Computed values

## one B atom on free-standing pristine hexagonal bilayer SiO2, where it lands
r²SCAN+rVV10 results
distance from the centre plane of the sheet: 2.60 Å
q_Bader(B): -0.01 e
magnetic moment in the PAW sphere of B: 0.38 μB
shortest distance between the guest B and the O atoms of the sheet: 2.69 Å
shortest distance between the guest B and the Si atoms of the sheet: 3.20 Å
maximal single-atom displacement in the host sheet: 0.04 Å

## the reaction CCN* → C2* + N* on Ru(10-15)
RPBE//rev-vdW-DF2 results
remark: not checked against measurements
energy of reaction with all species adsorbed separately: -0.86 eV

## α-aluminum oxide (No. 167), H(i)-V(O) associate, charge -3, C1 symmetry, local vibrational mode: the highest of 3
HSE06 at r²SCAN's lattice results
harmonic frequency ω: 1956 1/cm

## silicon-I, V(Si)-Ge(Si) associate, charge -1, spin 3/2, about C3v symmetry, nucleus: Ge with 3 Si at 2.44 Å, part of the defect, 3.43 Å from the atom with the most spin
PBEsol on HSE06 geometries results
remark: the ground state is unsure; the isotropic part lacks core polarization
a_iso(⁷³Ge): -78.4 MHz
b(⁷³Ge) (hyperfine tensor with A∥ = a + 2b): -2.80 MHz

## gas-phase reaction Se(NEtMe)2 → SeH(NEtMe) + MeN=CHMe
CCSD(T)//PBE0-D3(BJ) results
remark: not checked against measurements
ΔH(298 K) of reaction: 30.0 kJ/mol

## Si at the fcc Al Σ5 (310)[001] symmetric tilt GB, X_Al substitutional at the GB, distance to GB plane 3.0 Å, one X atom per 1.01 nm²
r2SCAN results
remark: this method missed its lab check
segregation energy ΔE_seg from a bulk Al substitutional site (negative if bound): -0.06 eV

## one Ni atom on free-standing monolayer 1H-WSe2 with two Se vacancies, one in each face and as close as they can be
HSE06+rVV10 on r²SCAN+rVV10 geometries results
remark: the same calculation in r2SCAN+rVV10 missed its lab check
maximum binding energy over all sites, relative to the free atom (positive = bound): 3.21 eV
transition-state energy relative to the isolated atom, for passage through the sheet: -0.98 eV
lowest-energy-site energy with respect to an adatom on the pristine monolayer: -1.43 eV
transition-state energy for passing through the sheet, relative to an adatom on the pristine sheet: 0.81 eV

## neutral Ba atom interacting with a neutral La atom in vacuum, lowest electronic state found, relative to the separated-atom limit
scalar-relativistic Hartree-Fock results
remark: not checked against measurements
interaction energy ΔE_int at 0.35 Å: 11049.0 eV
interaction energy ΔE_int at 0.4 Å: 7616.1 eV
interaction energy ΔE_int at 0.45 Å: 5436.4 eV
interaction energy ΔE_int at 0.5 Å: 3858.9 eV
interaction energy ΔE_int at 0.6 Å: 2121.8 eV
interaction energy ΔE_int at 0.7 Å: 1298.0 eV

## coherent interface of Ir(111) with Ru(0001), 1:1 coincidence cell, rotation angle 0°, Ru strained by 0.5% and 0.5%
r2SCAN results
remark: an idealized interface
lowest formation energy of an interfacial Ir vacancy (against bulk Ir): 1.76 eV
lowest formation energy of an interfacial Ir interstitial (against bulk Ir): 8.76 eV

## amorphous Ga2O3 (a-Ga2O3), Ga atom (bonded to 4 O; 3.70 Å from the defect) at an O vacancy (charge 0; the missing O was bonded to 3 Ga; nearest metals Ga at 1.7 Å, Ga at 1.9 Å, Ga at 3.1 Å, Ga at 3.2 Å and Ga at 3.7 Å)
HSE06 on r²SCAN geometries results
remark: such values missed their lab check; a learned potential made the glass; includes a lasting rearrangement of the glass; the sign means little, as η is near 1
gallium-71 quadrupolar coupling C_Q: 18.1 MHz

## single Ir adatom on a (1×1) Ir monolayer on Cu(111)
RPBE results
remark: the same calculation in r2SCAN+rVV10 missed its lab check on metal adatoms; the adatom is partly embedded, or the surface buckles under it; the added element's arrangement is assumed
energy change on adsorbing an isolated atom on the surface (negative if bound): -4.884 eV

## magnesium aluminate spinel, point defect Be(Al), optimal growth conditions for doping, Be at -4.85 eV and Al at -6.77 eV on a chemical-potential scale where the pure elements are 0
r²SCAN with HSE06 band edges + a polaron self-interaction correction results
remark: not checked against measurements
formation energy at the VBM for charge state 0: 2.59 eV

## 1T-cobalt ditelluride, cell and coordinates from the r²SCAN meta-GGA
HSE06 + Boltzmann transport with a constant mean free path results
remark: the same calculation in r2SCAN missed its lab check; without dispersion, so weakly bound layers or chains may lie too far apart; so anisotropic that a polycrystal's value can lie far from the mean
apparent carrier conc. n_Hall at 295 K (from magnitude of avg. RH): 1.84 ×10²² cm⁻³
μH(295 K) per nm of mean free path: 2.13 cm²/(V s)

## an isolated pair of neutral P and Hf atoms, lowest electronic state found, head-on collision, by centre-of-mass energy
scalar-relativistic MP2 results
remark: not checked against measurements
distance of closest approach at 1000 eV: 0.567 Å

## non-crystalline In–Ga–Zn oxide with [In]:[Ga]:[Zn] = 1:3:6, Zn atom (bonded to 5 O at 1.99 to 2.25 Å), defect-free, melt-quenched sample 2
LAK on r²SCAN geometries results
remark: such values missed their lab check; a learned potential made the glass
⁶⁷Zn quadrupolar coupling constant C_Q: 14.0 MHz

## SiCl2 on Si/Ti-terminated Ti5Si3(0001)
optB88-vdW//rev-vdW-DF2 results
remark: the same calculation in rev-vdW-DF2 missed its lab check; the program warned about an electronic state; some starts fell apart, so it may be short-lived
Ead (negative = bound): -3.53 eV
E_form (ref. HCl(g), SiH4(g), H2(g)): -3.78 eV